| Compound | Space group | System | Functional | Remark | Result |
|---|---|---|---|---|---|
| orthorhombic PdAu₄In₂ | Cmmm | neutral gold monovacancy (V_Au) (site 1 of 2), periodic cell with 28 atoms | DFT (r2SCAN) | - | DOS near E_F (about ±0.4 eV) 0.354 states/eV per atom |
| tetragonal CoTe | P4/nmm | gold-for-cobalt substitution (Au_Co), 1 in every 16 substituted | rVV10 | - | DOS near E_F (about ±0.4 eV) 1.052 states/eV per atom |
| orthorhombic Ni₅Si₂ | Cccm | neutral nickel monovacancy (V_Ni) (13-fold site), periodic cell with 28 atoms | DFT (LDA) | - | DOS near E_F (about ±0.4 eV) 0.579 states/eV per atom |
| hexagonal PtNi₆Ge | P6̄m2 | - | optPBE-vdW | - | DOS near E_F (about ±0.4 eV) 1.486 states/eV per atom; spin polarization near E_F -18.24 %; largest atomic spin magnetic moment 0.261 Bohr magnetons |
| tetragonal La₄SnSb₂ | I4̄2d | - | DFT-PBEsol | - | DOS near E_F (about ±0.4 eV) 0.859 states/eV per atom |
| tetragonal TiIrGa₅ | P4/mmm | lithium-for-gallium substitution (Li_Ga) (11-fold site), 1 in every 20 substituted | hybrid DFT (HSE06) | doubtful: the cells may differ in a second way, such as a distortion that only some of them made, so their differences needn't come from the stated change | DOS near E_F (about ±0.4 eV) 0.250 states/eV per atom |
| Ba2CuSn3 | Fmmm | neutral Cu vacancy, 24-atom cell | DFT-PBEsol | - | DOS near E_F (about ±0.4 eV) 0.490 states/eV per atom |
| CrCo3 | Pm-3m | W substituting for Cr, 1 in 8 | DFT (r2SCAN) | - | DOS near E_F (about ±0.4 eV) 1.144 states/eV per atom; spin polarization near E_F -8.27 %; largest atomic spin magnetic moment 1.516 Bohr magnetons |
| tetragonal TiRuPtAl | P4mm | niobium-for-titanium substitution (Nb_Ti), 1 in every 8 substituted | GAM | - | DOS near E_F (about ±0.4 eV) 0.693 states/eV per atom |
| rhombohedral TiIr₂RhAl₄ | R3̄m | - | r2SCAN+D3(BJ) | not the ground state | DOS near E_F (about ±0.4 eV) 0.443 states/eV per atom; spin polarization near E_F 58.46 %; largest atomic spin magnetic moment 1.173 Bohr magnetons |
| orthorhombic Ti₃AgCu₄ | Pmm2 | nickel-for-silver substitution (Ni_Ag), 1 in every 4 substituted | r2SCAN+rVV10 | - | DOS near E_F (about ±0.4 eV) 0.756 states/eV per atom |
| tetragonal Mn₂Ir₂Co₂GaSi | P4̄m2 | - | r2SCAN+rVV10 | - | DOS near E_F (about ±0.4 eV) 0.375 states/eV per atom; spin polarization near E_F 59.82 %; largest atomic spin magnetic moment 3.498 Bohr magnetons |
| Y2ScGa9 | P4/mmm | - | DFT-PBEsol | - | DOS near E_F (about ±0.4 eV) 0.370 states/eV per atom |
| trigonal Hf₂TiV₂S₁₀ | P3̄m1 | neutral titanium-on-vanadium antisite (Ti_V), periodic cell with 45 atoms | DFT (r2SCAN) | - | DOS near E_F (about ±0.4 eV) 0.285 states/eV per atom; spin polarization near E_F 77.59 %; total spin moment per cell 5.024 Bohr magnetons; largest atomic spin magnetic moment 1.275 Bohr magnetons |
| tetragonal Mo₃B₂ | P4/mbm | lanthanum-for-molybdenum substitution (La_Mo) (12-fold site), 1 in every 18 substituted | DFT (LDA) | - | DOS near E_F (about ±0.4 eV) 0.572 states/eV per atom |
| Ba3Ru2O7 | I4/mmm | Cl substituting for O (site 2 of 3), 7.14% Cl | DFT (r2SCAN) | - | DOS near E_F (about ±0.4 eV) 0.255 states/eV per atom; spin polarization near E_F -76.05 %; total spin moment per cell 9.211 Bohr magnetons; largest atomic spin magnetic moment 1.764 Bohr magnetons |
| BaAu3Si | I4mm | Li substituting for Au (9-fold site), 1 in 15 | r2SCAN+SOC | - | DOS near E_F (about ±0.4 eV) 0.372 states/eV per atom |
| tetragonal Sr₂IrPt₃Ga₄ | P4̄m2 | - | DFT (r2SCAN) | - | DOS near E_F (about ±0.4 eV) 0.395 states/eV per atom |
| rhombohedral MnCr₂GeSe₆ | R3 | - | DFT-PBEsol | - | DOS near E_F (about ±0.4 eV) 0.446 states/eV per atom; spin polarization near E_F 19.43 %; largest atomic spin magnetic moment 3.353 Bohr magnetons |
| tetragonal HfPd₆Al | P4/mmm | zinc-for-palladium substitution (Zn_Pd) (next to 4 Hf and 8 Pd), 1 in every 24 substituted | DFT (r2SCAN) | - | DOS near E_F (about ±0.4 eV) 0.188 states/eV per atom |
| cubic PtCu₃ | Pm3̄m | bismuth-for-copper substitution (Bi_Cu), 1 in every 24 substituted | rMS-RPBEl | - | DOS near E_F (about ±0.4 eV) 0.347 states/eV per atom |
| tetragonal Ca₂CuGa₃Al₄ | P4̄m2 | - | DFT-PBEsol | - | DOS near E_F (about ±0.4 eV) 0.275 states/eV per atom |
| orthorhombic Ta₇In | Cmmm | mercury-for-indium substitution (Hg_In), 16.7% Hg substitution | hybrid DFT (HSE06) | - | DOS near E_F (about ±0.4 eV) 0.645 states/eV per atom |
| monoclinic YCo₄Ni₈ | C2/m | neutral cobalt monovacancy (V_Co), periodic cell with 26 atoms | hybrid DFT (HSE06) | - | DOS near E_F (about ±0.4 eV) 0.286 states/eV per atom; spin polarization near E_F -15.31 %; total spin moment per cell 25.18 Bohr magnetons; largest atomic spin magnetic moment 2.193 Bohr magnetons |